DFT results

Compound & System & Functional & Remark & Result \\
\hline
one Pd atom on free-standing monolayer 1H-TaS2 with one S vacancy in the upper face & - & RPBE on rev-vdW-DF2 geometries & not checked against measurements & barrier to pass through the sheet from where it lands (from above) 2.50 eV; barrier to pass through the sheet from where it lands (from below) 2.27 eV \\
(100) 180° domain wall in orthorhombic Pca21 HfO2 & tetragonal pattern preserved, polar layers shifted by one half of the cell, strained -1% biaxially across the polar axis & DFT-PBEsol & not checked against measurements & wall energy 500.8 mJ/m²; barrier for the whole wall to move one step (with oxygen staying in its cation tetrahedron) 8.2 mJ/m²; change in polarization across the wall (with oxygen staying in its cation tetrahedron) 114.8 μC/cm² \\
non-crystalline InGaZnO4 formed by cooling at 3 kelvin per picosecond & In atom (bonded to 6 O at 2.13 to 2.22 Å), defect-free, melt-quenched sample 2 & HSE06 on r2SCAN geometries & such values missed their lab check, which had only other elements; a learned potential made the glass & quadrupole coupling C_Q of ¹¹⁵In -127 MHz \\
the reaction CH2CHCH* → CH2CHC* + H* on Co/Si-terminated CoSi(100) & - & optB88-vdW//rev-vdW-DF2 & not checked against measurements & reaction energy (each species adsorbed separately) 0.46 eV \\